DFT results

## WMoNi₂ (P4/mmm), iron at the tungsten position (Fe_{W}), 1 in 8
PBEsol results
density of states within about 0.4 eV of the Fermi level: 0.974 states/eV per atom
spin polarisation near the Fermi level: -2.37 %
largest spin moment on one atom: 2.208 μB

## MgLaIrSi2 (I-4m2), (100) surface, 6.2 Å film
vdW-DF2 results
work function: 3.4 eV

## Cd₂ZnSeTe₂ (100) surface (Cmc2₁), 19.8 Å film
r2SCAN+D3(BJ)-ATM results
ionization potential: 5.6 eV

## In₂Al₄N₃P₃ (P1), neutral vacancy on the aluminum sublattice (V_{Al}) (site 1 of 4), 24-atom cell, from the pure elements
r2SCAN results
formation energy: 1.2 eV

## Pb₃Ti₂SnO₉ (Cm)
AM05 results
remark: doubtful
mean electron effective mass: 1.39 electron masses

## CdZnGeO₄ (Cm), neutral vacancy on the germanium sublattice (V_{Ge}) (6-fold site), 28-atom cell
r2SCAN results
remark: doubtful
largest spin moment on one atom: 0.744 μB

## Ag₃Cu₇ (101) surface (P4/mmm), 8.4 Å film
vdW-DF2 results
density of states within about 0.2 eV of the Fermi level: 0.315 states/eV per atom

## Ga7NP2As4 (P1), Si substituting for As (site 4 of 4), 1 in 8
PBEsol results
calculated gap between filled and empty levels: 0.000 eV

## MgCd₂HgS₄ (I-42m), phosphorus at the sulfur position (P_{S}), 1 in 16
r2SCAN+D3(BJ)-ATM results
remark: doubtful
net spin moment of the cell: 0.332 μB
largest spin moment on one atom: 0.109 μB

## Hf6PtIn2 (P-62m)
HSE06 results
density of states within about 0.4 eV of the Fermi level: 0.645 states/eV per atom

## Li₂ZnSiS₂Te₂ (C2)
HSE06 results
formation energy: -0.8 eV per atom

## SrBe₂N₂ (100) surface (I4/mcm), 5.6 Å film
HSE12 results
calculated smallest direct gap: 2.611 eV